DFT results

According to r2SCAN on HSE06 geometries, the (Mg_Si–P_Si) defect complex in alpha-quartz silica (charge 0, spin 1/2, about C1 symmetry, nucleus: O with 2 Si at 1.60 to 1.62 Å, 2.57 Å from the atom with the most spin) (remark: HSE06, which gave the structure, may spread the hole too far; in a test radical the isotropic part was over 25% off the all-electron value) has a ¹⁷O A_iso of -4.87 MHz and an axial component of the ¹⁷O hyperfine tensor, (A∥ − A_iso)/2 of -10.6 MHz.